Q: What does one-shot HSE06 on r2SCAN+rVV10 orbitals and geometries give for a freestanding (-101)-oriented monoclinic ZrO2 (P21/c) thin film with a thickness of 8 cation layers (1 O replaced by NH on each surface per 35 Å² cell) (remark: not checked against measurements; sensitive to the arrangement of H)?
A: The ionisation energy change ΔIE from the bare film (bulk band-edge reference, two-face average) is -0.35 eV.

Q: What does HSE06 on r2SCAN+rVV10 geometries give for an isolated slab with 6 metal-atom layers built from bulk P42/nmc HfO2 in the (110) orientation (Miller indices referred to a 3.6 × 3.6 × 5.2 Å cell, 1 HF adsorbed per 26 Å² surface cell on each side) (remark: not checked against measurements; it may have no barrier to the lower form; the bare film was held to its symmetry; sensitive to the arrangement of H; only metastable)?
A: The ionisation energy change ΔIE from the bare film (bulk band-edge reference, two-face average) is -0.08 eV.

Task: estimate the one-shot HSE06 on r2SCAN+rVV10 orbitals and geometries result for a free-standing (101) film of 5 cation layers cut from tetragonal (P42/nmc) Hf0.5Zr0.5O2 (indexed on a 3.6 × 3.6 × 5.2 Å cell, Hf and Zr in alternate planes, with 1 H2O taken up on each face per 45 Å² cell) (remark: not checked against measurements; sensitive to the arrangement of H).
Answer: ionisation energy change ΔIE from the bare film (bulk band-edge reference, two-face average) -0.41 eV